With r2SCAN+rVV10, we obtain for the reaction Mo(CO)6 → MoC6O6(NH2)* (in which the surface's Si-N bond parts, with what it took from the surface in brackets) at a full inhibitor layer of CF3COOH (bound by CF3COOH + NH2* → C2O2F3* + NH3; 3.4 per nm²) on amorphous Si3N4, surface groups: 4.3 NH2/nm² + 4.3 NH/nm² (lateral cell area: 1.16 nm²) (remark: one patch of a glass that a learned potential made; the slab has a lower form) a Bader charge of the reacting Si atom at the transition state of 3.18 e, a Bader charge of the reacting N atom at the transition state of -1.67 e, a Bader charge of the reacting C atom at the transition state of 0.91 e and a Bader charge of the reacting O atom at the transition state of -1.30 e.

Calculations on the ligand transfer O* + Htfac → O-H* + tfac* (tfac = trifluoroacetylacetonate), which hands tfac to a top Si atom (originally bonded to 4 O) on a-SiO2 carrying 1.4 free OH nm⁻² (lateral cell area of 1.45 nm²) with r2SCAN+rVV10 (remark: one patch of a glass that a learned potential made; the site is in a strained three-membered ring; the surface is metastable, as it has a lower form) yield a Bader charge of the reacting Si atom at the transition state of 3.33 e and a Bader charge of the reacting H atom at the transition state of 0.67 e.

Calculations on the reaction C3H9Si* + H2 → C3H10Si + H* at a full inhibitor layer of chlorotrimethylsilane (bound by SiMe3Cl → SiC3H9* + Cl*; 2.2 per nm²) on TiN (100), bare (lateral cell area: 1.78 nm²) with r2SCAN+rVV10 yield a Bader charge of the reacting Si atom at the transition state of 2.14 e and a Bader charge of the reacting C atom at the transition state of -0.77 e.

With r2SCAN+rVV10, we obtain for the reaction Si-H* + HfCl4 → Si-HfCl3* + HCl (ligand exchange on a hydrogen-ended surface) on 4H-SiC(0001), with one H on each top Si atom (0.98 nm² slab cell) (remark: on the hexagonally stacked one of this polytype's two terraces) a Bader charge of the reacting Si atom at the transition state of 1.73 e, a Bader charge of the reacting H atom at the transition state of 0.24 e, a Bader charge of the reacting Hf atom at the transition state of 2.27 e and a Bader charge of the reacting Cl atom at the transition state of -0.36 e.